1. RbBiV2O6 [I-42m]: PET-OMat-S (machine-learned potential) (remark: without LO-TO splitting) top optical phonon 749 cm⁻¹
2. La2Pd2Au3 [C2/m], -0.75% biaxial strain parallel to (010): PBEsol volume 20.8 Å³ per atom
3. CdZn4SeTe4 [Cm]: optB88-vdW (remark: doubtful: the gap is so narrow that the bands may be inverted) mean electron mass 0.07 electron masses
4. In3Ga4Sb3As4 [R3m]: PET-OMat-S (machine-learned potential) energy of formation -0.18 eV per atom
5. SiH3BrClF [Pnma]: rVV10 energy of formation -0.63 eV per atom
6. VI3, sheet: r2SCAN+rVV10 net moment 0.50 μB per atom
7. Pb2Cd2SSe3 [Cm], at 3 GPa: r2SCAN calculated smallest direct gap 1.188 eV
8. ordered In0.4Al0.6P [R3m], +1% biaxial strain parallel to (0001): LDA hole mass (harmonic mean over directions) 0.274 m_e
9. ordered Zr0.5Ti0.5TaV2Ge2 [Pmm2]: SOGGA density of states within about 0.4 eV of the Fermi level 0.531 states/eV per atom
10. WOBr2I2 [P1]: LDA (remark: doubtful) hole mass (harmonic mean over directions) 1.240 m_e
11. PbGeTeO6 [P-6c2]: r2SCAN lattice constant a 5.096 Å, lattice constant c 10.99 Å, density 6.763 g/cm³, mean distance to the nearest neighbour 1.983 Å
12. B20 MnSi [P2_13], +0.5% biaxial strain parallel to (110): r2SCAN density of states within about 0.2 eV of the Fermi level 0.370 states/eV per atom, spin polarisation near the Fermi level -7.81 %, largest spin moment on one atom 2.206 μB [lab value: unstrained MnSi (B20, P213): ordered moment 0.4 μB (for Mn, approximate, low-temperature helical phase)]